Within SevenNet-0 (machine-learned potential), Ca3PF3 (No. 11) is found to have a volume of 21.3 Å³/atom.
MoPt2Au2 (No. 164) was studied in MACE-MPA-0 (machine-learned potential), where its volume equals 16.5 Å³/atom.
ScAgZnAl (F-43m) (+3% biaxial strain in the (001) plane) was studied in DFT-PBEsol, where its volume equals 16.9 Å³/atom.
BaAuSn (No. 194) (-0.75% biaxial strain in the (11-20) plane) was studied in DFT-HSE06, where its volume equals 32.4 Å³/atom.